Computed values

Calculations on a C atom (bonded to 2 H and 2 C; C-C 1.51 to 1.52 Å) of intact adsorbed BuSH on clean Rh(111) (coverage 1.01 × 10¹⁴ cm⁻²) with RPBE ΔSCF on r2SCAN+rVV10 geometries (remark: not checked against measurements; at best metastable, as a reacted form is lower) yield a core-level C 1s binding-energy shift (relative to C bonded to 2 H and 2 C in gaseous BuSH, 1.52 and 1.53 Å from its heavy neighbours, after adding the adsorbate-free surface's work function) of -0.90 eV.
Calculations on an isolated pair of neutral Y and Sb atoms (lowest electronic state found, spin-unrestricted) with scalar-relativistic r2SCAN yield a difference between the numbers of majority- and minority-spin electrons at 0.8 Å of 2, a difference between the numbers of majority- and minority-spin electrons at 0.9 Å of 2, a difference between the numbers of majority- and minority-spin electrons at 1 Å of 2, a difference between the numbers of majority- and minority-spin electrons at 1.1 Å of 2, a difference between the numbers of majority- and minority-spin electrons at 1.2 Å of 2 and a difference between the numbers of majority- and minority-spin electrons at 1.3 Å of 2.
With GGA-PBEsol, we obtain for MoSi2 (space group I4/mmm, tetragonal) (C11b crystal stretched along [100] under a constant background P = −2 GPa, stress and strain given as increments from the hydrostatic state, all other stress increments relaxed to zero) a true tensile stress at 1% strain of 3.60 GPa, a true tensile stress at 2.5% strain of 8.68 GPa, a true tensile stress at 5% strain of 16.3 GPa, a true tensile stress at 7.5% strain of 22.9 GPa, a true tensile stress at 10% strain of 28.5 GPa and a true tensile stress at 12.5% strain of 33.0 GPa.
Calculations on the gas-phase electron-impact dissociative ionization AlBr3(C2H4) + e⁻ → Br⁺ + AlBr2(C2H4) + 2e⁻ with B2GP-PLYP-D3(BJ)//ωB97X-D3(BJ) (remark: not checked against measurements) yield a thermochemical onset at 0 K of 15.36 eV.
Calculations on the gas-phase electron-impact dissociative ionization CoFCl2 + e⁻ → Cl⁺ + CoFCl + 2e⁻ with ωB97M-V//ωB97X-D3(BJ) (remark: not checked against measurements) yield a thermochemical onset at 0 K of 14.81 eV.
Calculations on potassium graphite (KC8) (r2SCAN-optimized geometry with lattice parameters a < b < c) with LAK yield a ballistic-limit conductance per cross-sectional area, current crossing the (001) plane of 0.0859 ×10¹⁵ S/m², a ballistic-limit conductance per cross-sectional area, current crossing the (100) plane of 0.454 ×10¹⁵ S/m², a ballistic-limit conductance per cross-sectional area, current crossing the (010) plane of 0.433 ×10¹⁵ S/m², a ballistic-limit conductance per cross-sectional area, current crossing the (110) plane of 0.433 ×10¹⁵ S/m², a ballistic-limit conductance per cross-sectional area, current crossing the (101) plane of 0.443 ×10¹⁵ S/m² and a ballistic-limit conductance per cross-sectional area, current crossing the (011) plane of 0.404 ×10¹⁵ S/m².
With HSE06 on r2SCAN geometries, we obtain for an In atom (with a share of the trapped electrons; neighbours O at 2.24, 2.32, 2.48 and 2.54 Å; H at 2.06 Å; nearest metal In at 2.82 Å; 2.06 Å from the defect) at an O vacancy holding one H (charge -1; as H on metal; the missing O was bonded to 1 In and 2 Zn; nearest metals Zn at 1.8 Å, Zn at 2.0 Å, In at 2.2 Å, In at 3.2 Å and Zn at 3.3 Å) in amorphous In-Zn oxide (In:Zn = 1:2) (remark: such values missed their lab check, which had only other elements; a learned potential made the glass; it may ionize in a larger cell; metals trap two of the electrons, and in HSE06 such forms are almost never as stable as charge +1) a C_Q(¹¹⁵In) of -278 MHz and a η_Q of 0.78.
With HSE06 on r2SCAN+rVV10 geometries, we obtain for the Ruddlesden-Popper phase Ca2ZrO4 (at equilibrium lattice parameters) (remark: not checked against measurements) an energy relative to 1 perovskite CaZrO3 + 1 rock-salt CaO of 193.5 meV per formula unit.
Calculations on a C atom occupying a N lattice site in hexagonal BN (at the measured lattice, charge 0, spin 1/2, about D3h symmetry, nucleus: N with 3 B at 1.44 to 1.45 Å, 2.54 Å from the atom with the most spin, mean of 6 alike) with HSE yield a ¹⁴N isotropic hyperfine coupling constant of 0.53 MHz, a ¹⁴N anisotropic hyperfine constant b (A∥ = a + 2b) of 1.21 MHz, a ¹⁴N NQCC of -0.42 MHz, a quadrupolar asymmetry parameter η_Q of 0.18, an atomic spin population (Voronoi partitioning) of 0.023 electrons and a l = 1 component of the spin population in the atom's PAW sphere of 0.016 electrons.
Calculations on a free pair of neutral technetium and tantalum atoms (energetically lowest electronic state obtained) with scalar-relativistic r2SCAN yield a splitting between the two lowest-energy electron configurations found (R = 1.5 Å) of 0.81 eV and a splitting between the two lowest-energy electron configurations found (R = 2 Å) of 0.81 eV.
With r²SCAN, we obtain for an O atom (bonded to 2 In, 1 Ga and 1 Zn; 3.89 Å from the defect) at interstitial H (charge +1; as a hydroxyl; nearest metals Zn at 2.5 Å, Zn at 2.6 Å, In at 2.7 Å, In at 3.0 Å and Zn at 3.3 Å) in amorphous mixed oxide of indium, gallium and zinc in the atomic proportions 5:1:6 (remark: not checked against measurements; a learned potential made the glass; without the cell's charged background, about 0.2 eV higher per unit of positive charge; with the core hole its sign may differ) an initial-state O 1s core-level shift (CLS) from the mean O binding energy in the defect-free film of 0.85 eV and an initial-state O 1s core-level shift (CLS) from the same atom's binding energy in the pristine structure of 0.21 eV.
With CCSD(T)//ωB97X-D3(BJ), we obtain for gaseous YCl3(C2H4) (name: trichloro(ethylene)yttrium) (remark: not checked against measurements; DFT may falsely share the charge between the ion's pieces) an adiabatic ionization potential (cation consists of loosely bound fragments) of 10.22 eV.